Calculated properties

## C atom in an interstitial site of the asymmetric 86° (8 -9 1 5)/(4 -3 -1 -15) GB in hcp Ru, MLIP stability rank 2/84 (rank 1 most stable), solute coverage 0.97 atoms/nm²
PBEsol results
remark: not checked against measurements
segregation energy from its most stable site in bulk Ru (negative if bound): -1.54 eV